Crystal	Space group	Case	Method	Remark	Result
rhombohedral RuRh2Pd	R-3m, no. 166	(11-20)-oriented surface, thickness t = 5.4 Å	PBEsol	-	E_vac − EF 4.82 eV
tetragonal Mg5PdAg4	P4/mmm, no. 123	(1 0 1)-oriented surface, thickness t = 12.7 Å	PBEsol	-	density of states N(E) averaged over approximately EF ± 0.2 eV 0.337 states/eV per atom
orthorhombic NbV2C	Cmcm, no. 63	-	PBEsol	-	ΔHf -0.42 eV atom⁻¹
La2Ir3Ni	R-3m	-	r2SCAN	-	ΔHf -0.71 eV atom⁻¹
trigonal NbTi2C3	P-3m1, no. 164	(10-10)-oriented surface, thickness t = 10.7 Å	r2SCAN	-	E_vac − EF 4.05 eV
rhombohedral Ti5Si	R32, no. 155	(10-10)-oriented surface, thickness t = 4.3 Å	BEEF-vdW	-	density of states N(E) averaged over approximately EF ± 0.2 eV 1.296 states/eV per atom
monoclinic MnPt2Se6	C2/m, no. 12	-	HSEsol	-	calculated band gap 0.00 eV
infinite-layer SrCuO2	-	Te replacing Cu (Te_Cu), substituted fraction x = 1/8	HSE06	doubtful: the average over energy may be far from the value at the Fermi level itself, and can even change the other way	density of states N(E) averaged over approximately EF ± 0.4 eV 0.111 states/eV per atom